First-principles data

Task: estimate the HSE06 hybrid DFT result for a $\mathrm{Cr_{Sn}}$ center in rutile O$_{2}$Sn (#136) (charge +2, S = 1, approximately C2v symmetry).
Answer: total spin population on the Cr atoms 1.19 electrons, total spin population on the O atoms 0.79 electrons and total spin population on the Sn atoms 0.02 electrons